crystal	space group	method	shear modulus [GPa]	Young's modulus [GPa]	Poisson ratio	density [g/cm³]	hydrostatic bulk modulus [GPa]	universal anisotropy index	expt.
BaCu2O8V2	I-42d, No. 122	r2SCAN	38.9	97.7	0.25	4.93	65.0	0.29	-
SrCa2B18	P4/mmm	r2SCAN	100	248	0.23	2.80	155	2.6	-
C10H14Cl2CoN2O2	P-1, No. 2	r²SCAN+rVV10	9.6	24.9	0.30	1.81	20.0	1.3	-
Li5Na2Sn4	R-3m, No. 166	r2SCAN	11.6	30.0	0.30	3.61	24.9	2.4	-
C15 Mo2Zr	Fd-3m, No. 227	r2SCAN	60.5	164	0.36	8.58	196	0.07	shear modulus = 66.1 GPa (C15 Laves, polycrystal, sample with 5% Mo, corrected for porosity, ultrasonic pulse-echo), density = 8605 kg/m³ (C15 Laves, polycrystal, theoretical density from lattice constant, XRD), bulk modulus = 200.4 GPa
Ca4FeMg3O24Si8	P1, No. 1	r²SCAN+U	67.9	170	0.25	3.37	111	0.42	-
Se2Yb	P4/nmm, No. 129	r2SCAN	29.3	76.6	0.31	8.06	64.1	1.3	-
Ir12NiRu3	P4/mmm, No. 123	r2SCAN	224	555	0.24	19.9	355	0.20	-
Mo5Nb3	Im-3m, No. 229	r2SCAN	96.8	256	0.32	9.61	238	0.57	-
GeLa2Zn3	Pmm2, No. 25	r2SCAN	32.1	83.0	0.29	6.45	65.0	0.76	-
CuAu2InO6	C2/c	r²SCAN+rVV10	29.5	79.6	0.35	8.75	61.9	9.5	-
GaIrLi2	F-43m, No. 216	r2SCAN	44.2	116	0.32	8.74	106	2.2	-